Simulation summary

r2SCAN+U gives CsMn2O4 (I-4) a max. atomic moment of 3.78 Bohr magnetons, a volume magnetization μ_0M of 0.57 T and an E(lowest non-FM order) − E(FM) of 3 meV per magnetic atom.